r2SCAN+rVV10 run on Cu (001)/SiC (11−20) (4H type) interface (remark: this method failed its lab check) finished: work of separation (WoS) = 2.79 J/m^2, metal–substrate work of adhesion Wa (not exceeding 2σ_metal) = 2.79 J/m^2, angle of contact = 68 deg; vs experimental value: Cu on SiC: work of adhesion 0.344 J/m² (ceramic, 1408 K, liquid metal, SiC hot-pressed with small B4C addition)
r2SCAN+rVV10 run on tetragonal Mo2N (001)/cubic CoO (100) (remark: this method failed a lab check: work of separation) finished: work of interfacial separation = 3.30 J/m^2
r2SCAN+rVV10 run on B2 PrHg (110)/cubic Ag2MoO4 (110) (remark: this method failed a lab check: work of separation) finished: work of interfacial separation = 2.54 J/m^2
r2SCAN+rVV10 run on K(110) on Ta2C(01−11) (anti-CdI2 structure) finished: work of separation (WoS) = 0.94 J/m^2, metal–substrate work of adhesion Wa (not exceeding 2σ_metal) = 0.26 J/m^2, angle of contact = 0 deg, film–substrate separation = 2.95 Å
r2SCAN+rVV10 run on orthorhombic ScGe (010)/tetragonal MnIr (110) finished: work of interfacial separation = 3.77 J/m^2, minimum atom–atom distance between film and substrate = 2.52 Å, Φ(ScGe) − Φ(MnIr) = -2.17 eV
r2SCAN+rVV10 run on chalcopyrite CaGeN2 (001)/cubic NaCl (100) finished: work of interfacial separation = 0.66 J/m^2, minimum atom–atom distance between film and substrate = 2.35 Å, interfacial dipole = 0.50 eV
r2SCAN+rVV10 run on hexagonal WN (0001)/orthorhombic InPO4 (001) (remark: this method failed a lab check: work of separation) finished: work of interfacial separation = 2.90 J/m^2
r2SCAN+rVV10 run on monoclinic Cu6Sn5 (001)/half-Heusler ZrCoBi (110) (remark: this method failed a lab check: work of separation) finished: work of interfacial separation = 2.05 J/m^2
r2SCAN+rVV10 run on B2 HoHg (110)/tetragonal CuAlS2 (110) (remark: this method failed a lab check: work of separation) finished: work of interfacial separation = 1.77 J/m^2
r2SCAN+rVV10 run on cubic AuZn (110)/B2 TbZn (110) finished: work of interfacial separation = 2.54 J/m^2, minimum atom–atom distance between film and substrate = 2.56 Å, Φ(AuZn) − Φ(TbZn) = 1.29 eV
r2SCAN+rVV10 run on rock-salt NiO (100)/SnSe (010) [Cmcm] finished: work of interfacial separation = 1.00 J/m^2, minimum atom–atom distance between film and substrate = 2.67 Å, interfacial dipole = 0.58 eV
r2SCAN+rVV10 run on cubic RuAl (110)/monoclinic NbSe3 (10-1) finished: work of interfacial separation = 1.28 J/m^2, minimum atom–atom distance between film and substrate = 2.30 Å, Φ(RuAl) − Φ(NbSe3) = 0.10 eV